First-principles data

At the DFT-HSE06 level, an O vacancy with two H inside, in non-crystalline InGaZnO4 (mean of the values at the individual sites) (remark: a learned potential made the glass; not checked against measurements; a larger cell would probably lower r2SCAN's barrier at some sites) shows a lowest activation energy E_a for forming H2 from two metal–hydrogen bonds in one step (charge 0) of 1.31 eV.

According to HSE06 (relaxed in HSE06), O-vacancy defect in an a-In-Ga-O film composition of In:Ga = 2:1 (atomic) (mean of the values at the individual sites) (remark: a learned potential made the glass; not checked against measurements) has a lowest single-hop barrier, charge +2, vacancy moving of 0.54 eV.